Calculated properties

When AlV2O4 (I41md) is calculated with r2SCAN+U, the calculated minimum direct energy gap is 0.73 eV.
When the (001) surface of Cu2Sb-type MnAlGe (P4/nmm) is calculated with r2SCAN meta-GGA, the work function Φ is 4.7 eV.
We ran r2SCAN meta-GGA on TeO2F2 (I41md) and found that its E<sub>form</sub> is -1.5 eV atom⁻¹.
We ran r2SCAN meta-GGA on tetragonal LiSi<sub>2</sub>B (P4<sub>2</sub>/nmc) and found that its shear elastic modulus is 92.7 GPa and its E-modulus is 216 GPa.
We ran r2SCAN+U on the (0 1 0) face of orthorhombic MnTiO<sub>4</sub> (Pmn2<sub>1</sub>) and found that its E<sub>surf</sub> is 1.0 J/m2.
When monoclinic Nb<sub>3</sub>P<sub>4</sub> (C2) is calculated with r2SCAN+rVV10, the E<sub>form</sub> is -0.6 eV atom⁻¹.
We ran r2SCAN meta-GGA on orthorhombic Mn<sub>2</sub>Pd (Cmcm) and found that its E<sub>form</sub> is -0.4 eV atom⁻¹.
When monoclinic Zn<sub>3</sub>GaN<sub>3</sub> (P2/m) is calculated with r2SCAN meta-GGA, the B<sub>0</sub> is 159 GPa.
We ran r2SCAN+D4 on triclinic C<sub>14</sub>H<sub>6</sub>N<sub>6</sub>Se (P1) and found that its E<sub>form</sub> is 0.2 eV atom⁻¹.
When Mn2Sc2Se5 (I4/mmm) is calculated with r2SCAN+rVV10, the ρ<sub>calc</sub> is 4.83 g cm⁻³, the decomposition energy (negative if stable) is 248 meV/atom, the energy of cohesion is 4.47 eV atom⁻¹ and the density of states at the Fermi level is 0.18 per eV per atom.
When Fe4Co3Ni (P2/m) is calculated with r2SCAN meta-GGA, the ρ<sub>calc</sub> is 8.33 g cm⁻³, the decomposition energy (negative if stable) is 28 meV/atom, the energy of cohesion is 4.85 eV atom⁻¹ and the density of states at the Fermi level is 0.39 per eV per atom.
When tetragonal CrNb<sub>5</sub>O<sub>6</sub> (P4/mmm) is calculated with r2SCAN meta-GGA, the maximum local magnetic moment is 2.24 μ_B, the volume magnetization μ<sub>0M</sub> is 0.00 T, the magnitude of the spin polarisation of the Fermi-level density of states is 0.00 % and the min(E<sub>non</sub>-FM) − E<sub>FM</sub> is -9.8 meV per magnetic atom.